When ZnSiN₂ (No. 160) is calculated with MS2, the CBM effective mass is 0.22 m₀.
When BeZn2S3 (P3m1) is calculated with r²SCAN (remark: doubtful), the CBM effective mass is 0.24 m₀.
We ran r²SCAN on RbNaSn2Cl6 (R3) and found that its CBM effective mass is 0.95 m₀.
We ran r²SCAN on Al₅P₂As₂Sb (No. 119) (remark: doubtful) and found that its CBM effective mass is 0.44 m₀.
When Mg₂ZnCd₃S₂Se₄ (No. 1) is calculated with r2SCAN+SOC, the CBM effective mass is 0.18 m₀.
We ran GGA-PBEsol on Ba₆ZrSe₆S₂ (No. 139) and found that its CBM effective mass is 0.57 m₀.
When MgZn₃STe₂Se (No. 25) is calculated with GGA-PBEsol, the CBM effective mass is 0.13 m₀.
When K₄AuCl₃ (No. 221) is calculated with EV93, the CBM effective mass is 0.71 m₀.
We ran GGA-PBEsol on KCdSbCl6 (P312) (remark: doubtful) and found that its CBM effective mass is 1.05 m₀.
When SrLaAuS3 (Cmcm) is calculated with GGA-PBEsol, the CBM effective mass is 0.26 m₀.
When PbTiF6 (Fm-3m) is calculated with r2SCAN+rVV10+SOC, the CBM effective mass is 3.39 m₀.
We ran HSE12s on RaAuSeF (No. 129) and found that its CBM effective mass is 0.23 m₀.
We ran PBEsol+SOC on K2Ba2AsP (P-4m2) and found that its CBM effective mass is 0.24 m₀.
When AlSnO3 (P-31m) is calculated with MS-PBEl, the CBM effective mass is 0.32 m₀.
When Cs₂PdCl₄ (No. 123) is calculated with AM05 (remark: doubtful), the CBM effective mass is 1.93 m₀.
When SrMg2BiSb (Cmcm) is calculated with r2SCAN+rVV10 (remark: doubtful), the CBM effective mass is 0.31 m₀.
When B₂NP (No. 115) (+0.8% biaxial strain in the (001) plane) is calculated with LAK, the CBM effective mass is 0.35 m₀.
We ran LDA on SrBi2S4 (Cmcm) and found that its CBM effective mass is 0.21 m₀.
When Ag₄Ta₂AsPO₁₂ (No. 1) is calculated with GGA-PBEsol, the CBM effective mass is 0.61 m₀.
We ran r²SCAN on ScY₃Ga₂N₆ (No. 156) and found that its CBM effective mass is 0.21 m₀.
We ran r²SCAN on Mg2CdZn3Te6 (P3m1) and found that its CBM effective mass is 0.15 m₀.
We ran GGA-PBEsol on InAsO₄ (No. 82) and found that its CBM effective mass is 0.52 m₀.
We ran r²SCAN on LaAuO3 (P21/m) (remark: doubtful) and found that its CBM effective mass is 2.10 m₀.
We ran r2SCAN+SOC on Ag₂ZnSiSTe₃ (No. 8) and found that its CBM effective mass is 0.12 m₀.
When BeZn₂STeSe (No. 5) is calculated with r²SCAN, the CBM effective mass is 0.21 m₀.
When Li₂ThGeSeS₃ (No. 6) is calculated with GGA-PBEsol, the CBM effective mass is 0.67 m₀.
When B₅P₂As₂Sb (No. 44) is calculated with mTASK, the CBM effective mass is 0.28 m₀.
We ran vdW-DF3-opt2 on GaAl₂As₃ (No. 21) and found that its CBM effective mass is 0.08 m₀.
When Mg3Hg2Se3Te2 (Cm) is calculated with LDA (remark: doubtful: the gap is so narrow that the bands may be inverted), the CBM effective mass is 0.06 m₀.
When LiNaCl₂ (No. 122) is calculated with r²SCAN, the CBM effective mass is 0.49 m₀.
We ran r²SCAN on Al5As2Sb3 (Imm2) (remark: doubtful: two programs disagree under PBEsol) and found that its CBM effective mass is 0.37 m₀.
When Sr₄Cl₃FAt₄ (No. 121) is calculated with BEEF-vdW, the CBM effective mass is 0.25 m₀.